Computed values

## SiAsH (No. 198)
r2SCAN+rVV10 results
density ρ: 3.39 g/cm^3
decomposition energy ΔEd (compound minus competing phases): 54 meV per atom
cohesive energy per atom: 3.43 eV atom⁻¹

## YHf2NbO8 (No. 1)
r2SCAN results
density ρ: 7.81 g/cm^3
cohesive energy per atom: 7.40 eV atom⁻¹

## Lu2Ni17 (No. 166)
r2SCAN results
density ρ: 9.79 g/cm^3
decomposition energy ΔEd (compound minus competing phases): 16 meV per atom
cohesive energy per atom: 4.79 eV atom⁻¹
density of states at the Fermi level: 1.07 per eV per atom
observed: Lu2Ni17 (P63/mmc): density 9.591 g/cm³ (from lattice constants)

## FeNbI6 (No. 162)
r2SCAN+U results
density ρ: 4.79 g/cm^3
decomposition energy ΔEd (compound minus competing phases): 29 meV per atom

## Ag3F8 (No. 2)
r2SCAN results
density ρ: 4.75 g/cm^3
cohesive energy per atom: 2.63 eV atom⁻¹

## SLAO (SrLaAlO4) (No. 107)
r2SCAN results
density ρ: 5.94 g/cm^3
decomposition energy ΔEd (compound minus competing phases): -10 meV per atom
cohesive energy per atom: 6.40 eV atom⁻¹
observed: SrLaAlO4 (tetragonal, I4/mmm): density 5.93 g/cm³

## ilmenite silver bismuthate
PBE results
density ρ: 7.89 g/cm^3
decomposition energy ΔEd (compound minus competing phases): 83 meV per atom
cohesive energy per atom: 3.45 eV atom⁻¹
density of states at the Fermi level: 0.23 per eV per atom
observed: density 8.18 g/cm³ (ilmenite-type, 296 K, from unit cell, neutron powder diffraction)

## Mn3SbO8 (P-421m)
r2SCAN+U results
density ρ: 5.63 g/cm^3
density of states at the Fermi level: 0.146 per eV per atom

## Gd(OH)S (P63mc)
r2SCAN+rVV10 results
density ρ: 5.59 g/cm^3
decomposition energy ΔEd (compound minus competing phases): -14 meV per atom
cohesive energy per atom: 5.39 eV atom⁻¹

## Fe3Co4Ga (R-3m)
r2SCAN results
density ρ: 8.57 g/cm^3
decomposition energy ΔEd (compound minus competing phases): -3 meV per atom
cohesive energy per atom: 4.71 eV atom⁻¹
density of states at the Fermi level: 0.15 per eV per atom

## Mn2FeCl6 (No. 136)
PBE+U results
density ρ: 2.99 g/cm^3

## Th3SbO6 (No. 160)
r2SCAN+rVV10 results
density ρ: 9.10 g/cm^3
decomposition energy ΔEd (compound minus competing phases): 84 meV per atom
cohesive energy per atom: 7.63 eV atom⁻¹

## KGdS2 (R-3m)
PBE results
density ρ: 4.03 g/cm^3
decomposition energy ΔEd (compound minus competing phases): -183 meV per atom
cohesive energy per atom: 4.57 eV atom⁻¹

## TcRhSi2 (Fm-3m)
r2SCAN results
density ρ: 8.44 g/cm^3
decomposition energy ΔEd (compound minus competing phases): 73 meV per atom
cohesive energy per atom: 5.87 eV atom⁻¹
density of states at the Fermi level: 0.13 per eV per atom

## K2IrO3 (No. 71)
r2SCAN+rVV10 results
density ρ: 5.29 g/cm^3
decomposition energy ΔEd (compound minus competing phases): 16 meV per atom
cohesive energy per atom: 4.32 eV atom⁻¹
density of states at the Fermi level: 0.18 per eV per atom

## Ba2ScUO6 (Fm-3m)
PBE results
density ρ: 6.93 g/cm^3
decomposition energy ΔEd (compound minus competing phases): -61 meV per atom
cohesive energy per atom: 6.54 eV atom⁻¹

## AuVS2 (R-3m)
r2SCAN results
density ρ: 6.84 g/cm^3
decomposition energy ΔEd (compound minus competing phases): 19 meV per atom
cohesive energy per atom: 4.32 eV atom⁻¹
density of states at the Fermi level: 0.15 per eV per atom

## LuTaRu6B (No. 216)
r2SCAN results
density ρ: 12.66 g/cm^3
decomposition energy ΔEd (compound minus competing phases): 113 meV per atom
cohesive energy per atom: 6.52 eV atom⁻¹
density of states at the Fermi level: 1.04 per eV per atom

## CsU2O6Cl (No. 65)
r2SCAN results
density ρ: 5.51 g/cm^3
decomposition energy ΔEd (compound minus competing phases): 59 meV per atom
cohesive energy per atom: 5.99 eV atom⁻¹

## Ca2AsH (No. 164)
PBE results
density ρ: 2.54 g/cm^3
decomposition energy ΔEd (compound minus competing phases): 321 meV per atom
cohesive energy per atom: 2.91 eV atom⁻¹

## TlVF6 (No. 166)
r2SCAN results
density ρ: 4.98 g/cm^3
decomposition energy ΔEd (compound minus competing phases): -45 meV per atom
cohesive energy per atom: 4.29 eV atom⁻¹

## barium pentafluoroaluminate (BaAlF5) (No. 62)
r2SCAN results
density ρ: 4.17 g/cm^3
decomposition energy ΔEd (compound minus competing phases): 16 meV per atom
cohesive energy per atom: 5.48 eV atom⁻¹
observed: BaAlF5 (α, orthorhombic, P212121): density 4.53 g/cm³ (powder)

## LaEu2NbO6 (P21/c)
r2SCAN results
density ρ: 7.10 g/cm^3
decomposition energy ΔEd (compound minus competing phases): 37 meV per atom
cohesive energy per atom: 6.46 eV atom⁻¹

## InAlCl4 (No. 14)
r2SCAN+rVV10 results
density ρ: 2.78 g/cm^3
decomposition energy ΔEd (compound minus competing phases): -36 meV per atom
cohesive energy per atom: 3.55 eV atom⁻¹

## Ba2V3O9 (No. 4)
r2SCAN+rVV10 results
density ρ: 4.67 g/cm^3
decomposition energy ΔEd (compound minus competing phases): 1 meV per atom
cohesive energy per atom: 6.21 eV atom⁻¹

## CaLaCuO4 (No. 107)
r2SCAN results
density ρ: 5.82 g/cm^3
decomposition energy ΔEd (compound minus competing phases): 37 meV per atom
cohesive energy per atom: 5.54 eV atom⁻¹

## KAuI3 (No. 14)
r2SCAN+rVV10 results
density ρ: 5.42 g/cm^3
decomposition energy ΔEd (compound minus competing phases): -11 meV per atom
cohesive energy per atom: 2.55 eV atom⁻¹

## Ag2AuPS4 (C2)
r2SCAN+rVV10 results
density ρ: 5.56 g/cm^3
cohesive energy per atom: 3.44 eV atom⁻¹

## Ba3Fe2O7 (No. 68)
r2SCAN+U results
density ρ: 6.23 g/cm^3
decomposition energy ΔEd (compound minus competing phases): 17 meV per atom

## GdMg3Tl4 (P4/mmm)
r2SCAN results
density ρ: 8.81 g/cm^3
decomposition energy ΔEd (compound minus competing phases): 36 meV per atom
cohesive energy per atom: 2.34 eV atom⁻¹
density of states at the Fermi level: 0.45 per eV per atom

## MnFeF6 (No. 13)
r2SCAN+U results
density ρ: 3.71 g/cm^3

## Ba3PBr3 (No. 65)
r2SCAN results
density ρ: 3.96 g/cm^3
cohesive energy per atom: 4.04 eV atom⁻¹